DFT (r2SCAN) gives sodium lithium protactinium sulfide (NaLi3Pa2S6) (space group C2/m) a modulus of the Pa atomic spin moment with SO coupling of 0.65 μ_B. r2SCAN+rVV10 gives rubidium lanthanum cerium sulfide (Rb3LaCe2S6) (space group C2/m) an EFG tensor eigenvalue Vzz for La of 6.66 ×10²¹ V/m², a ηQ(La) of 0.00, an absolute value of the nuclear quadrupole coupling constant of lanthanum of 33.2 MHz and a highest La NQR frequency of 7.11 MHz. r2SCAN shifted to the HSE06 gap predicts that GdRhO3 (space group Pnma) has a calculated absorption threshold measured from the band-gap energy of 0.24 eV, a photon energy at which the direct absorption coefficient reaches 10 μm⁻¹ of 3.00 eV, an optical absorption coefficient for vertical transitions at a wavelength of 589 nm of 0.00 per μm and a η_max of an ideal 0.5 μm thick solar cell (direct transitions only) of 8.2 %. DFT (r2SCAN) predicts that intermetallic Nb2Pt3 (space group Immm) has a Drude plasma energy ħΩ_p of 5.98 eV, a root mean square (RMS) electron velocity on the Fermi surface of 6.25 ×10⁵ m/s, a ρ·λ of 8.94 ×10⁻¹⁶ Ω m², a ħω_p,min of 3.89 eV, a plasma frequency along the direction where it is highest of 7.47 eV and a ρλ along the most favorable axis of 6.05 ×10⁻¹⁶ Ω m². DFT (r2SCAN) gives TiCrGeC (space group P-3m1) an E_form of -0.47 eV atom⁻¹. DFT (r2SCAN) gives cubic double perovskite NaBa2OsO6 an EFG tensor eigenvalue Vzz for Na of 0.00 ×10²¹ V/m², an EFG tensor eigenvalue Vzz for Ba of 0.00 ×10²¹ V/m², an EFG tensor eigenvalue Vzz for Os of 0.00 ×10²¹ V/m², an EFG tensor eigenvalue Vzz for O of 2.25 ×10²¹ V/m², a ηQ(O) of 0.00 and an absolute value of the nuclear quadrupole coupling constant of oxygen of 1.39 MHz. r2SCAN+U+rVV10 predicts that potassium chromium iodide (K2CrI4) (space group I4/mmm) has a spectral extent of optical hyperbolicity of 0.82 eV and an interband ε2 averaged over 800–2500 nm of 1.0. DFT (r2SCAN) gives hafnium titanium nitride (HfTi3N2) (space group Amm2) a B0 of 210 GPa. r2SCAN+U predicts that lithium manganese vanadium oxide (LiMnVO4) (space group Cmcm) has an a-axis electron effective mass of 3.3 m0, a b-axis electron effective mass of 12 m0 and an electron effective mass along the c axis of 18 m0. DFT (r2SCAN) predicts that Hf2TiNi4Si4 (space group Immm) has an optical dielectric constant (real part, 633 nm) of 4.4 and an ε2 at 633 nm of 20. DFT (r2SCAN) gives intermetallic IrPtZn2 (space group P4/mmm) an EFG tensor eigenvalue Vzz for Zn of 2.00 ×10²¹ V/m², a ηQ(Zn) of 0.67, an absolute value of the nuclear quadrupole coupling constant of zinc of 5.90 MHz and a highest Zn NQR frequency of 1.65 MHz. r2SCAN+U predicts that Sr2La3CoFe4O15 (space group R3m) has a calculated band gap of 0.00 eV. GW (G0W0 from r2SCAN) predicts that mercury zinc sulfide (Hg2ZnS3) (space group Cmc21) has a calculated Eg^dir of 1.27 eV, a quasiparticle weight at the valence band maximum of 0.75, a quasiparticle weight at the conduction band minimum of 0.78, a calculated band gap with SOC of 1.25 eV and a calculated smallest same-k valence-to-conduction gap with SOC of 1.25 eV. r2SCAN+rVV10 shifted to the HSE06 gap predicts that rubidium potassium neptunium bromide (RbKNpBr6) (space group P-31c) has a long-wavelength refractive index of 1.71, an electronic part of the relative permittivity (εel) of 2.93, a real part of the complex refractive index at 589 nm of 1.75, a Δn (long-wavelength limit) of 0.006, a birefringence (λ = 589 nm) of 0.005 and a constringence of 22. r2SCAN+rVV10 predicts that GaCr3Te6 (space group P3m1) has an E_form of -0.42 eV atom⁻¹. DFT (r2SCAN) gives strontium bismuth zirconium oxide (Sr2BiZrO6) (space group P21/c) a reflectivity at 450 nm of 9 %, a reflectivity at 550 nm of 25 %, a reflectivity at 633 nm of 16 % and a reflectivity at 650 nm of 15 %.